Calculated properties

DFT-r2SCAN gives a Zr3Si2 contact to Si (111), with segregated S an interface energy of 0.29 J/m². dielectric-dependent PBE0 gives the interface between a-Sn0.8Hf0.2O2 and 4H-SiC (remark: a learned potential made the glass) a theoretical insulator gap of 3.603 eV. r²SCAN+rVV10 gives Pm-3m SrMg (110) on top of Pm-3m NiAl (110) a work of separation of 1.98 J/m², a shortest distance across of 2.82 Å and a contact potential of -1.90 eV. HSE06+SOC gives Si0.15625Ge0.84375/Si0.5Ge0.5 on Si0.5Ge0.5(001) an electron barrier from the first layer into the second of -0.188 eV, a hole barrier from the first layer into the second of 0.361 eV, a theoretical first layer's gap of 0.794 eV and a theoretical second layer's gap of 0.968 eV. r²SCAN+rVV10 predicts that the Tl (0001)/WSi2 (110) (molybdenum disilicide structure) interface has a work of separation of 1.42 J/m², a work of adhesion (at most twice the metal's surface energy) of 0.94 J/m², a contact angle of 0 degrees and a spacing of 2.64 Å. DFT-r2SCAN predicts that an Y5Si3 contact to Si (001), with segregated Zn has an interface energy of 0.24 J/m². r²SCAN+rVV10 with HSE06 band edges gives Fd-3m Ca2Nb2O7 (110) contacted by Fm-3m La (110) (remark: this method failed a lab check: a barrier's change between two metals on one substrate) an electron barrier of 0.10 eV and a hole barrier of 2.83 eV. r²SCAN+rVV10 with HSE06 band edges gives P42/mnm ZnF2 (100) on top of P4mm BaTiO3 (110) a valence offset (film less substrate) of -2.11 eV and a conduction offset (film less substrate) of 0.76 eV.